Computed values

[SCAN+rVV10] Cd2Cs2SPo2 (C2/m), neutral S self-interstitial (S_i), 28-atom supercell, elemental reference states (remark: doubtful: it includes the strain energy of another functional's geometry): formation energy = 0.4 eV
[r2SCAN+SOC] Sc4BiS2 (scandium bismuth sulfide) (P21/m), As-on-Bi substitution (As_Bi), substitution level 1/4: density of states within about 0.4 eV of the Fermi level = 0.548 states/eV per atom